Calculations on TaRu3Co2Al4 (space group Amm2) with PET-OMat-S (machine-learned potential) yield a G_Hill of 110.9 GPa, a Hill Young's modulus EH of 279.8 GPa, a νH of 0.262, a polycrystalline longitudinal sound velocity of 6.260 km/s, a S-wave velocity of the polycrystalline material of 3.555 km/s and a Debye temperature from elastic constants of 495.0 K.